Simulation summary

* HfS$_{2}$(P-3m1):As_S 5.56%, 1.7×10²¹ cm⁻³, layered crystal in bulk form, neutral dopant superlattice, r2SCAN+rVV10 cell parameters of the undoped host, SOC excluded: r²SCAN on r²SCAN+rVV10 geometries (remark: not checked against measurements; its carriers are neither clearly free nor bound; the valence band edge is ill-defined) computed Ē(As p, gap) − E$_{V}$ 0.01 eV, computed minimum energy of the As p in-gap band above the VBM -0.52 eV, computed upper edge of the As-p gap band vs. VBM 0.54 eV, electron occupancy of the As p-derived defect level in the gap 85 %, fraction of the As p level in the band gap residing on As 30 %